Calculated properties

MoO3 in Pc, (010) surface, ending in O over MoO | DFT (r2SCAN) | ESS − EV (filled surface states) 0.43 eV | half the trace of the surface stress tensor (tensile positive) 0.0 N/m